DFT results

At the r2SCAN level, Hf₆MnSb₂ (P6̄2m) shows an electric field gradient Vzz at Mn of 2.88 ×10²¹ V/m², an asymmetry parameter of the electric field gradient at Mn of 0.07, an abs(CQ) for Mn of 23.0 MHz, a highest NQR transition frequency for Mn of 6.88 MHz, an electric field gradient Vzz at Sb of -0.58 ×10²¹ V/m² and an asymmetry parameter of the electric field gradient at Sb of 0.29.

According to r2SCAN, Sr₆TiRu₂O₁₂ (C2/m) has an electric field gradient Vzz at Ti of 0.81 ×10²¹ V/m², an asymmetry parameter of the electric field gradient at Ti of 0.59, an abs(CQ) for Ti of 4.84 MHz, a highest NQR transition frequency for Ti of 0.999 MHz, an electric field gradient Vzz at Ru of 11.9 ×10²¹ V/m² and an asymmetry parameter of the electric field gradient at Ru of 0.27.

At the r2SCAN+rVV10 level, Rb2Cd2Se2S (C2/m) shows an electric field gradient Vzz at Se of -8.83 ×10²¹ V/m², an asymmetry parameter of the electric field gradient at Se of 0.76, an electric field gradient Vzz at S of 13.6 ×10²¹ V/m², an asymmetry parameter of the electric field gradient at S of 0.14, an abs(CQ) for S of 22.9 MHz and a highest NQR transition frequency for S of 11.5 MHz.

At the r2SCAN level, Ba2SrSbO6 (R-3) shows an electric field gradient Vzz at O of 4.01 ×10²¹ V/m², an asymmetry parameter of the electric field gradient at O of 0.41, an abs(CQ) for O of 2.48 MHz and a highest NQR transition frequency for O of 0.721 MHz.

At the r2SCAN+rVV10 level, Tl₂AgAsSe₄ (P1) shows an electric field gradient Vzz at Ag of 15.4 ×10²¹ V/m², an asymmetry parameter of the electric field gradient at Ag of 0.17, an electric field gradient Vzz at As of 1.45 ×10²¹ V/m², an asymmetry parameter of the electric field gradient at As of 0.10, an abs(CQ) for As of 10.9 MHz and a highest NQR transition frequency for As of 5.46 MHz.

At the r2SCAN+rVV10 level, C₂₀H₂₀CuF₆N₄P (I4̄) shows an electric field gradient Vzz at N of -7.16 ×10²¹ V/m², an asymmetry parameter of the electric field gradient at N of 0.26, an abs(CQ) for N of 3.54 MHz, a highest NQR transition frequency for N of 2.88 MHz, an electric field gradient Vzz at Cu of 0.85 ×10²¹ V/m² and an asymmetry parameter of the electric field gradient at Cu of 0.00.

At the r2SCAN level, SrRh₂GaSn (P4/nmm) shows an electric field gradient Vzz at Sr of -1.44 ×10²¹ V/m², an asymmetry parameter of the electric field gradient at Sr of 0.00, an abs(CQ) for Sr of 10.6 MHz, a highest NQR transition frequency for Sr of 1.77 MHz, an electric field gradient Vzz at Ga of 4.11 ×10²¹ V/m² and an asymmetry parameter of the electric field gradient at Ga of 0.00.

According to r2SCAN+rVV10, TlAgInCl₆ (C2) has an electric field gradient Vzz at Tl of -2.95 ×10²¹ V/m², an asymmetry parameter of the electric field gradient at Tl of 0.33, an electric field gradient Vzz at Ag of -8.78 ×10²¹ V/m², an asymmetry parameter of the electric field gradient at Ag of 0.10, an electric field gradient Vzz at In of -3.95 ×10²¹ V/m² and an asymmetry parameter of the electric field gradient at In of 0.73.

According to r2SCAN, Nb₂VPd (P4/mmm) has an electric field gradient Vzz at Nb of 1.40 ×10²¹ V/m², an asymmetry parameter of the electric field gradient at Nb of 0.00, an abs(CQ) for Nb of 10.9 MHz, a highest NQR transition frequency for Nb of 1.81 MHz, an electric field gradient Vzz at V of 3.82 ×10²¹ V/m² and an asymmetry parameter of the electric field gradient at V of 0.00.

At the r2SCAN level, K₄Ru₂H₇P₄O₁₈ (P2₁/c) shows an electric field gradient Vzz at Ru of 1.92 ×10²¹ V/m², an asymmetry parameter of the electric field gradient at Ru of 0.11, an abs(CQ) for Ru of 21.3 MHz and a highest NQR transition frequency for Ru of 6.38 MHz.

At the r2SCAN+U level, Cs₂UCl₂F₄ (C2/m) shows an electric field gradient Vzz at Cs of 4.79 ×10²¹ V/m², an asymmetry parameter of the electric field gradient at Cs of 0.37, an abs(CQ) for Cs of 0.398 MHz, a highest NQR transition frequency for Cs of 0.084 MHz, an electric field gradient Vzz at Cl of 3.94 ×10²¹ V/m² and an asymmetry parameter of the electric field gradient at Cl of 0.26.

At the r2SCAN+rVV10 level, NaTl₂CdCl₅ (Cmc2₁) shows an electric field gradient Vzz at Na of -1.08 ×10²¹ V/m², an asymmetry parameter of the electric field gradient at Na of 0.71, an abs(CQ) for Na of 2.73 MHz, a highest NQR transition frequency for Na of 1.47 MHz, an electric field gradient Vzz at Cd of 3.61 ×10²¹ V/m² and an asymmetry parameter of the electric field gradient at Cd of 0.64.

According to r2SCAN, NaRa₃PdO₆ (R3̄c) has an electric field gradient Vzz at Na of -1.73 ×10²¹ V/m², an asymmetry parameter of the electric field gradient at Na of 0.00, an abs(CQ) for Na of 4.35 MHz, a highest NQR transition frequency for Na of 2.18 MHz, an electric field gradient Vzz at Ra of -28.0 ×10²¹ V/m² and an asymmetry parameter of the electric field gradient at Ra of 0.85.

According to r2SCAN, BaAg₂Zn (R3̄m) has an electric field gradient Vzz at Zn of 6.88 ×10²¹ V/m², an asymmetry parameter of the electric field gradient at Zn of 0.00, an abs(CQ) for Zn of 20.3 MHz and a highest NQR transition frequency for Zn of 6.08 MHz.

At the r2SCAN+rVV10 level, C₁₃H₂₁BrMgO (P1̄) shows an electric field gradient Vzz at Mg of -3.73 ×10²¹ V/m², an asymmetry parameter of the electric field gradient at Mg of 0.52, an abs(CQ) for Mg of 17.9 MHz, a highest NQR transition frequency for Mg of 5.14 MHz, an electric field gradient Vzz at O of -18.5 ×10²¹ V/m² and an asymmetry parameter of the electric field gradient at O of 0.79.

At the r2SCAN level, Zr6RhGa2 (P-62m) shows an electric field gradient Vzz at Rh of 18.3 ×10²¹ V/m², an asymmetry parameter of the electric field gradient at Rh of 0.00, an electric field gradient Vzz at Ga of 9.91 ×10²¹ V/m², an asymmetry parameter of the electric field gradient at Ga of 0.00, an abs(CQ) for Ga of 41.0 MHz and a highest NQR transition frequency for Ga of 20.5 MHz.

At the r2SCAN level, sodalite-type Ca₄Al₆O₁₃ shows an electric field gradient Vzz at Ca of -3.82 ×10²¹ V/m², an asymmetry parameter of the electric field gradient at Ca of 0.00, an abs(CQ) for Ca of 3.77 MHz, a highest NQR transition frequency for Ca of 0.808 MHz, an electric field gradient Vzz at Al of 0.28 ×10²¹ V/m² and an asymmetry parameter of the electric field gradient at Al of 0.00.

According to r2SCAN+rVV10, β-GaSe has an electric field gradient Vzz at Ga of -8.46 ×10²¹ V/m², an asymmetry parameter of the electric field gradient at Ga of 0.00, an abs(CQ) for Ga of 35.0 MHz, a highest NQR transition frequency for Ga of 17.5 MHz, an electric field gradient Vzz at Se of -10.1 ×10²¹ V/m² and an asymmetry parameter of the electric field gradient at Se of 0.00.

At the r2SCAN level, ThCuAsO (P4/nmm) shows an electric field gradient Vzz at O of 0.57 ×10²¹ V/m², an asymmetry parameter of the electric field gradient at O of 0.00, an abs(CQ) for O of 0.353 MHz and a highest NQR transition frequency for O of 0.106 MHz.

According to r2SCAN, Rh₂Sn (Pnma) has an electric field gradient Vzz at Sn of 10.1 ×10²¹ V/m² and an asymmetry parameter of the electric field gradient at Sn of 0.13.

At the r2SCAN level, ScPd5Pt6 (Immm) shows an electric field gradient Vzz at Sc of -0.84 ×10²¹ V/m², an asymmetry parameter of the electric field gradient at Sc of 0.72, an abs(CQ) for Sc of 4.45 MHz and a highest NQR transition frequency for Sc of 0.901 MHz.

According to r2SCAN+rVV10, ordered Mg₀.₅Zn₀.₅Se (Pnma) has an electric field gradient Vzz at Mg of 1.14 ×10²¹ V/m², an asymmetry parameter of the electric field gradient at Mg of 0.46, an abs(CQ) for Mg of 5.51 MHz, a highest NQR transition frequency for Mg of 1.59 MHz, an electric field gradient Vzz at Zn of 2.26 ×10²¹ V/m² and an asymmetry parameter of the electric field gradient at Zn of 0.84.

At the r2SCAN level, Pb₂ZrTiO₆ (P4mm) shows an electric field gradient Vzz at Pb of -5.71 ×10²¹ V/m², an asymmetry parameter of the electric field gradient at Pb of 0.59, an electric field gradient Vzz at Zr of 1.38 ×10²¹ V/m², an asymmetry parameter of the electric field gradient at Zr of 0.00, an abs(CQ) for Zr of 5.89 MHz and a highest NQR transition frequency for Zr of 1.77 MHz.

At the r2SCAN level, Mg₂IrAu (P4/mmm) shows an electric field gradient Vzz at Mg of 0.54 ×10²¹ V/m², an asymmetry parameter of the electric field gradient at Mg of 0.00, an abs(CQ) for Mg of 2.61 MHz and a highest NQR transition frequency for Mg of 0.783 MHz.